DFT results

formula, case, functional, remark, result
amorphous 1:2:1 indium-gallium-zinc oxide, "Zn atom (bonded to 4 O; to 5 O without the defect; 3.36 Å from the defect) at interstitial H (charge -1; as H on metal; nearest metals Ga at 1.6 Å, Ga at 2.4 Å, Ga at 2.7 Å, Ga at 2.8 Å and Zn at 3.4 Å)", HSE06 on r2SCAN geometries, such values missed their lab check; a learned potential made the glass; usually not the lowest form at this charge, zinc-67 quadrupolar coupling C_Q -28.9 MHz
a-InGaZnO4 model prepared by cooling at 270 K/ps, "Zn atom (neighbours O at 1.86, 1.90 and 2.00 Å; nearest metal Ga at 3.03 Å; 2.63 Å from the defect) at interstitial H (charge +1; as a hydroxyl; nearest metals Zn at 2.4 Å, Zn at 2.6 Å, In at 2.7 Å, Ga at 3.0 Å and In at 3.0 Å)", HSE06 on r2SCAN geometries, such values missed their lab check; a learned potential made the glass; includes a lasting rearrangement of the glass, zinc-67 quadrupolar coupling C_Q 48.1 MHz; EFG asymmetry parameter η 0.62
amorphous In-Zn oxide (In:Zn = 1:3), "Zn atom (bonded to 4 O; 3.05 Å from the defect) at an O vacancy (charge +2; the missing O was bonded to 1 In and 3 Zn; nearest metals Zn at 1.9 Å, In at 2.6 Å, Zn at 2.7 Å, Zn at 2.7 Å and Zn at 3.1 Å)", HSE06 on r2SCAN geometries, such values missed their lab check; a learned potential made the glass, zinc-67 quadrupolar coupling C_Q 36.6 MHz
amorphous 10:1:1 indium-gallium-zinc oxide, "Zn atom (neighbours O at 2.01, 2.01, 2.02, 2.13 and 2.43 Å; nearest metal Ga at 3.01 Å; 2.42 Å from the defect) at interstitial H (charge +1; as a hydroxyl; nearest metals Zn at 2.4 Å, In at 2.6 Å, Ga at 2.6 Å, In at 2.7 Å and In at 2.8 Å)", HSE06 on r2SCAN geometries, such values missed their lab check; a learned potential made the glass, zinc-67 quadrupolar coupling C_Q 13.1 MHz; EFG asymmetry parameter η 0.73
amorphous 4:2:3 indium-gallium-zinc oxide, "Zn atom (bonded to 4 O; to 5 O without the defect; 2.29 Å from the defect) at an O vacancy (charge +2; the missing O was bonded to 2 In and 2 Zn; nearest metals In at 2.2 Å, Zn at 2.3 Å, Zn at 2.4 Å, In at 2.5 Å and In at 3.4 Å)", LAK on r2SCAN geometries, such values missed their lab check; a learned potential made the glass, zinc-67 quadrupolar coupling C_Q 28.4 MHz
amorphous In-Ga-Zn oxide (In:Ga:Zn = 5:1:6), "Zn atom (bonded to 4 O; 3.36 Å from the defect) at an O vacancy (charge +2; the missing O was bonded to 2 In and 2 Zn; nearest metals Zn at 2.0 Å, Zn at 2.4 Å, In at 2.4 Å, In at 2.7 Å and Zn at 3.0 Å)", LAK on r2SCAN geometries, such values missed their lab check; a learned potential made the glass, zinc-67 quadrupolar coupling C_Q 22.3 MHz
amorphous In-Ga-Zn oxide (In:Ga:Zn = 3:1:1), "Zn atom (bonded to 5 O; 3.16 Å from the defect) at interstitial H (charge +1; as a hydroxyl; nearest metals Ga at 2.6 Å, In at 2.6 Å, In at 2.6 Å, In at 3.0 Å and Zn at 3.2 Å)", LAK on r2SCAN geometries, "such values missed their lab check; a learned potential made the glass; the sign means little, as η is near 1", zinc-67 quadrupolar coupling C_Q 21.9 MHz
amorphous 2:2:1 indium-gallium-zinc oxide, "Zn atom (neighbours O at 1.92, 1.98, 2.01 and 2.49 Å; H at 1.68 Å; nearest metal Ga at 2.87 Å; 1.68 Å from the defect) at interstitial H (charge -1; as H on metal; nearest metals Zn at 1.7 Å, Ga at 1.7 Å, Ga at 3.1 Å, Ga at 3.4 Å and Zn at 3.5 Å)", HSE06 on r2SCAN geometries, such values missed their lab check; a learned potential made the glass; usually not the lowest form at this charge, zinc-67 quadrupolar coupling C_Q -11.1 MHz; EFG asymmetry parameter η 0.72
amorphous 2:1:2 indium-gallium-zinc oxide, "Zn atom (with a share of the trapped electrons; neighbours O at 1.94, 1.99 and 2.03 Å; nearest metal In at 2.56 Å; 1.8 Å from the defect) at an O vacancy (charge 0; the missing O was bonded to 2 In and 2 Zn; nearest metals Zn at 1.8 Å, In at 1.9 Å, Zn at 2.2 Å, In at 2.5 Å and In at 2.9 Å)", HSE06 on r2SCAN geometries, "such values missed their lab check; a learned potential made the glass; it may ionize in a larger cell; the sign means little, as η is near 1", zinc-67 quadrupolar coupling C_Q 20.2 MHz; EFG asymmetry parameter η 0.92
amorphous 1:1:2 indium-gallium-zinc oxide, "Zn atom (bonded to 4 O; 2.40 Å from the defect) at an O vacancy (charge 0; the missing O was bonded to 2 In and 2 Zn; nearest metals Zn at 1.7 Å, In at 2.0 Å, In at 2.1 Å, Zn at 2.4 Å and In at 3.2 Å)", LAK on r2SCAN geometries, such values missed their lab check; a learned potential made the glass, zinc-67 quadrupolar coupling C_Q 27.1 MHz
amorphous gallium-zinc oxide (1:5 Ga:Zn), "Zn atom (bonded to 4 O at 1.93 to 2.05 Å), non-defective cell, melt-quench realization 1", r2SCAN meta-GGA, such values missed their lab check; a learned potential made the glass, zinc-67 quadrupolar coupling C_Q 23.1 MHz; EFG asymmetry parameter η 0.35
amorphous In-Ga-Zn oxide (In:Ga:Zn = 4:1:1), "Zn atom (bonded to 6 O at 2.05 to 2.33 Å), defect-free, quenched sample 1", LAK on r2SCAN geometries, such values missed their lab check; a learned potential made the glass, zinc-67 quadrupolar coupling C_Q 10.7 MHz
amorphous indium-zinc oxide (1:1 In:Zn), "Zn atom (bonded to 4 O; 2.49 Å from the defect) at interstitial H (charge -1; as a hydroxyl; nearest metals Zn at 2.4 Å, Zn at 2.4 Å, Zn at 2.5 Å, In at 2.7 Å and In at 3.0 Å)", r2SCAN meta-GGA, "such values missed their lab check; a learned potential made the glass; it may ionize in a larger cell; metals trap two of the electrons, and in HSE06 such forms are almost never as stable as charge +1", zinc-67 quadrupolar coupling C_Q 17.8 MHz; EFG asymmetry parameter η 0.81
amorphous 1:1:4 indium-gallium-zinc oxide, "Zn atom (bonded to 4 O at 1.91 to 2.00 Å), non-defective cell, melt-quench realization 1", r2SCAN with semicore states, such values missed their lab check; a learned potential made the glass, zinc-67 quadrupolar coupling C_Q -14.0 MHz
amorphous In-Ga-Zn oxide (In:Ga:Zn = 3:1:2), "Zn atom (bonded to 4 O; 3.29 Å from the defect) at interstitial H (charge -1; as a hydroxyl; nearest metals Zn at 2.2 Å, In at 2.4 Å, In at 2.6 Å, In at 2.7 Å and Ga at 3.0 Å)", LAK on r2SCAN geometries, "such values missed their lab check; a learned potential made the glass; metals trap two of the electrons, and in HSE06 such forms are almost never as stable as charge +1", zinc-67 quadrupolar coupling C_Q 38.4 MHz
amorphous 1:3:6 indium-gallium-zinc oxide, "Zn atom (bonded to 4 O at 1.93 to 2.03 Å), non-defective cell, melt-quench realization 2", LAK on r2SCAN geometries, "such values missed their lab check; a learned potential made the glass; the sign means little, as η is near 1", zinc-67 quadrupolar coupling C_Q -15.0 MHz
amorphous In-Ga-Zn oxide (In:Ga:Zn = 2:1:1), "Zn atom (bonded to 4 O; 2.66 Å from the defect) at an O vacancy (charge +2; the missing O was bonded to 3 In and 1 Zn; nearest metals In at 2.2 Å, In at 2.6 Å, Zn at 2.7 Å, In at 2.7 Å and In at 3.3 Å)", HSE06 on r2SCAN geometries, such values missed their lab check; a learned potential made the glass; includes a lasting rearrangement of the glass, zinc-67 quadrupolar coupling C_Q -29.6 MHz